DFT results

tetragonal TiCrSbO6 [P4_2nm]
functional: r²SCAN+U
electric field gradient (EFG) Vzz at chromium nuclei: 0.92 ×10²¹ V/m²
EFG asymmetry (Cr): 0.43
Cr quadrupolar coupling constant CQ (absolute value): 3.34 MHz
highest-frequency Cr NQR line: 1.72 MHz
electric field gradient (EFG) Vzz at titanium nuclei: -2.12 ×10²¹ V/m²
EFG asymmetry (Ti): 1